{"formula": "CaGe2S2", "sg": "P-3m1", "xc": "r2SCAN", "formation energy [eV/atom]": -1.09}
{"formula": "BInO₅Zn₂", "sg": "Pbam", "xc": "r2SCAN", "formation energy [eV/atom]": -1.96}